## hexagonal HfMn6Sn6 (P6/mmm, no. 191)
DFT (r2SCAN) results
average volume per atom: 18.7 Å3/atom

## tetragonal Na2MgGeO4 (I-4, no. 82)
DFT (r2SCAN) results
B_0: 68 GPa